First-principles data

Within harmonic transition-state theory on RPBE//rev-vdW-DF2, CH<sub>3</sub>CNCH* + O* -> CH<sub>2</sub>CNCH* + OH* on Ir (111) is found to have a log₁₀(k<sub>1</sub>/s⁻¹), forward step, per site with θ = 1 for each adsorbed reactant, T = 200 °C of 1.3, a log₁₀(k<sub>1</sub>/s⁻¹), forward step, per site with θ = 1 for each adsorbed reactant, T = 300 °C of 3.3, a log₁₀(k<sub>1</sub>/s⁻¹), forward step, per site with θ = 1 for each adsorbed reactant, T = 400 °C of 4.7 and a base-10 logarithm of the per-site reverse rate constant in s⁻¹ at 300 °C and unit coverages of 6.2.

the reaction Ru(acac)3* → Ru(acac)2* + acac* on Al-terminated RuAl(100) precovered with 1.2 acac per nm² (1.61 nm² cell, acac: acetylacetonate) was studied in harmonic transition-state theory on optB88-vdW//rev-vdW-DF2 (remark: the same calculation in rev-vdW-DF2 missed its lab check on clean surfaces' barriers; the path may rise further; only an estimate, as no saddle converged; may be too fast, as any rise to the separated fragments isn't counted), where its base-10 logarithm of the forward reaction rate constant in s⁻¹ at 200 °C equals 12.2, its base-10 logarithm of the forward reaction rate constant in s⁻¹ at 300 °C equals 12.2 and its base-10 logarithm of the forward reaction rate constant in s⁻¹ at 400 °C equals 12.2.

the loss of one I atom from adsorbed SiHI<sub>3</sub> to the Co/Si-terminated CoSi(100) surface, leaving SiHI<sub>2</sub>* and I* was studied in harmonic transition-state theory on optB88-vdW//rev-vdW-DF2 (remark: the same calculation in rev-vdW-DF2 missed its lab check on barriers; an adsorbate has partly split; the barrier may be too low, as DFT didn't follow the whole path; it probably has a faster way to split), where its base-10 logarithm of the forward reaction rate constant in s⁻¹ at 200 °C equals 9.8, its base-10 logarithm of the forward reaction rate constant in s⁻¹ at 300 °C equals 10.2 and its base-10 logarithm of the forward reaction rate constant in s⁻¹ at 400 °C equals 10.6.

the Langmuir–Hinshelwood step Al(CH<sub>3</sub>)<sub>2</sub>* + WF<sub>6</sub>* → Al(CH<sub>3</sub>)<sub>2</sub>F* + WF<sub>5</sub>* on W(110) was studied in harmonic transition-state theory on rev-vdW-DF2 (remark: this method missed its lab check on barriers; an adsorbed state has a lower form, perhaps behind a barrier; only an estimate, as no saddle converged), where its log₁₀(k<sub>1</sub>/s⁻¹), forward step, per site with θ = 1 for each adsorbed reactant, T = 200 °C equals 12.4, its log₁₀(k<sub>1</sub>/s⁻¹), forward step, per site with θ = 1 for each adsorbed reactant, T = 300 °C equals 12.2 and its log₁₀(k<sub>1</sub>/s⁻¹), forward step, per site with θ = 1 for each adsorbed reactant, T = 400 °C equals 12.0.

Within harmonic transition-state theory on RPBE//rev-vdW-DF2, the reaction Ta(N(CH3)2)* → Ta* + N(CH3)2* on N-terminated ε-TaN(10-11) is found to have a base-10 logarithm of the forward reaction rate constant in s⁻¹ at 200 °C of -2.4, a base-10 logarithm of the forward reaction rate constant in s⁻¹ at 300 °C of 0.1, a base-10 logarithm of the forward reaction rate constant in s⁻¹ at 400 °C of 1.8 and a base-10 logarithm of the per-site reverse rate constant in s⁻¹ at 300 °C and unit coverages of 7.6.

MoF<sub>4</sub>(ads) → MoF<sub>3</sub>(ads) + F(ads) on Si-terminated Mo<sub>5</sub>Si<sub>3</sub>(110) was studied in harmonic transition-state theory on rev-vdW-DF2 (remark: this method missed its lab check on barriers; the saddle is mainly another motion than the bond's breaking; further bonds break past the saddle), where its base-10 logarithm of the forward reaction rate constant in s⁻¹ at 200 °C equals 10.4, its base-10 logarithm of the forward reaction rate constant in s⁻¹ at 300 °C equals 10.7, its base-10 logarithm of the forward reaction rate constant in s⁻¹ at 400 °C equals 11.0 and its base-10 logarithm of the per-site reverse rate constant in s⁻¹ at 300 °C and unit coverages equals 3.9.

the elementary step CHC* → C2* + H* on the Ni-terminated (100) surface of δ-Ni<sub>2</sub>Si (axes b < a < c) was studied in harmonic transition-state theory on rev-vdW-DF2 (remark: this method missed its lab check on barriers), where its base-10 logarithm of the forward reaction rate constant in s⁻¹ at 200 °C equals 4.5, its base-10 logarithm of the forward reaction rate constant in s⁻¹ at 300 °C equals 5.9, its base-10 logarithm of the forward reaction rate constant in s⁻¹ at 400 °C equals 6.9 and its base-10 logarithm of the per-site reverse rate constant in s⁻¹ at 300 °C and unit coverages equals 8.5.

Within harmonic transition-state theory on r2SCAN+rVV10//rev-vdW-DF2, the Langmuir–Hinshelwood step MoOCl<sub>3</sub>* + AlH<sub>2</sub>* → AlH<sub>2</sub>Cl* + MoOCl<sub>2</sub>* on Mo(110) (remark: the same calculation in rev-vdW-DF2 missed its lab check on barriers; only an estimate, as no saddle converged; further bonds break past the saddle) is found to have a log₁₀(k<sub>1</sub>/s⁻¹), forward step, per site with θ = 1 for each adsorbed reactant, T = 200 °C of 0.1, a log₁₀(k<sub>1</sub>/s⁻¹), forward step, per site with θ = 1 for each adsorbed reactant, T = 300 °C of 2.2, a log₁₀(k<sub>1</sub>/s⁻¹), forward step, per site with θ = 1 for each adsorbed reactant, T = 400 °C of 3.7 and a base-10 logarithm of the per-site reverse rate constant in s⁻¹ at 300 °C and unit coverages of 1.4.

Within harmonic transition-state theory on rev-vdW-DF2, CH<sub>2</sub>N(ads) → CH<sub>2</sub>(ads) + N(ads) on Si-terminated NiSi<sub>2</sub>(111) (remark: this method missed its lab check on barriers) is found to have a base-10 logarithm of the forward reaction rate constant in s⁻¹ at 200 °C of -4.9, a base-10 logarithm of the forward reaction rate constant in s⁻¹ at 300 °C of -1.9, a base-10 logarithm of the forward reaction rate constant in s⁻¹ at 400 °C of 0.3 and a base-10 logarithm of the per-site reverse rate constant in s⁻¹ at 300 °C and unit coverages of 6.5.

Within harmonic transition-state theory on r2SCAN+rVV10//rev-vdW-DF2, the elementary step *Al(N(CH<sub>3</sub>)<sub>2</sub>)(Me-amd) → *Al(N(CH<sub>3</sub>)<sub>2</sub>) + *Me-amd on the Al/Rh termination of RhAl(110) (Me-amd: N,N'-dimethylacetamidinate) (remark: the same calculation in rev-vdW-DF2 missed its lab check on barriers) is found to have a base-10 logarithm of the forward reaction rate constant in s⁻¹ at 200 °C of 0.1, a base-10 logarithm of the forward reaction rate constant in s⁻¹ at 300 °C of 2.2, a base-10 logarithm of the forward reaction rate constant in s⁻¹ at 400 °C of 3.7 and a base-10 logarithm of the per-site reverse rate constant in s⁻¹ at 300 °C and unit coverages of 6.8.

Within harmonic transition-state theory on rev-vdW-DF2, the reaction Ru(EtCp)2* + O* → Ru(EtCp)* + cyclo[C(CH2CH3)(O)CHCHCHCH]* on Ru(0001) (remark: this method missed its lab check on barriers; the path may rise further; only an estimate, as no saddle converged) is found to have a log₁₀(k<sub>1</sub>/s⁻¹), forward step, per site with θ = 1 for each adsorbed reactant, T = 200 °C of 1.4, a log₁₀(k<sub>1</sub>/s⁻¹), forward step, per site with θ = 1 for each adsorbed reactant, T = 300 °C of 3.3, a log₁₀(k<sub>1</sub>/s⁻¹), forward step, per site with θ = 1 for each adsorbed reactant, T = 400 °C of 4.7 and a base-10 logarithm of the per-site reverse rate constant in s⁻¹ at 300 °C and unit coverages of -3.6.

Within harmonic transition-state theory on optB88-vdW//rev-vdW-DF2, the reaction Al(N(CH3)2)2* → Al(N(CH3)2)* + N(CH3)2* on Al-terminated γ-TiAl(110) (remark: the same calculation in rev-vdW-DF2 missed its lab check on barriers) is found to have a base-10 logarithm of the forward reaction rate constant in s⁻¹ at 200 °C of 2.6, a base-10 logarithm of the forward reaction rate constant in s⁻¹ at 300 °C of 4.7, a base-10 logarithm of the forward reaction rate constant in s⁻¹ at 400 °C of 6.2 and a base-10 logarithm of the per-site reverse rate constant in s⁻¹ at 300 °C and unit coverages of 10.2.

Within harmonic transition-state theory on r2SCAN+rVV10//rev-vdW-DF2, the reaction Ni(cyclo[C(CHCH3)CHCHCHCH])* → Ni* + cyclo[C(CHCH3)CHCHCHCH]* on Al/Ni-terminated NiAl(110) (remark: the same calculation in rev-vdW-DF2 missed its lab check on barriers; DFT didn't follow the whole path) is found to have a base-10 logarithm of the forward reaction rate constant in s⁻¹ at 200 °C of -1.9, a base-10 logarithm of the forward reaction rate constant in s⁻¹ at 300 °C of 0.7, a base-10 logarithm of the forward reaction rate constant in s⁻¹ at 400 °C of 2.6 and a base-10 logarithm of the per-site reverse rate constant in s⁻¹ at 300 °C and unit coverages of 9.8.

Within harmonic transition-state theory on rev-vdW-DF2, the dissociation of adsorbed CHCC into adsorbed CH and C2 on the Al-terminated Al<sub>3</sub>Ti(110) surface (remark: this method missed its lab check on barriers) is found to have a base-10 logarithm of the forward reaction rate constant in s⁻¹ at 200 °C of -4.3, a base-10 logarithm of the forward reaction rate constant in s⁻¹ at 300 °C of -1.3, a base-10 logarithm of the forward reaction rate constant in s⁻¹ at 400 °C of 0.9 and a base-10 logarithm of the per-site reverse rate constant in s⁻¹ at 300 °C and unit coverages of 4.1.

Within harmonic transition-state theory on optB88-vdW//rev-vdW-DF2, the reaction Ta(N(CH3)2)5* + H* → Ta(N(CH3)2)4* + HN(CH3)2* on Si-terminated TaSi2(10-12) (remark: the same calculation in rev-vdW-DF2 missed its lab check on barriers; the saddle is only one stage's, and another may be higher; DFT didn't follow the whole path) is found to have a log₁₀(k<sub>1</sub>/s⁻¹), forward step, per site with θ = 1 for each adsorbed reactant, T = 200 °C of 6.3, a log₁₀(k<sub>1</sub>/s⁻¹), forward step, per site with θ = 1 for each adsorbed reactant, T = 300 °C of 7.4, a log₁₀(k<sub>1</sub>/s⁻¹), forward step, per site with θ = 1 for each adsorbed reactant, T = 400 °C of 8.1 and a base-10 logarithm of the per-site reverse rate constant in s⁻¹ at 300 °C and unit coverages of -0.2.

Within harmonic transition-state theory on optB88-vdW//rev-vdW-DF2, the reaction RhF2* → RhF* + F* on Rh(111) (remark: the same calculation in rev-vdW-DF2 missed its lab check on barriers; no saddle, as the path falls straight to the products) is found to have a base-10 logarithm of the forward reaction rate constant in s⁻¹ at 200 °C of 9.0, a base-10 logarithm of the forward reaction rate constant in s⁻¹ at 300 °C of 9.9, a base-10 logarithm of the forward reaction rate constant in s⁻¹ at 400 °C of 10.4 and a base-10 logarithm of the per-site reverse rate constant in s⁻¹ at 300 °C and unit coverages of 11.2.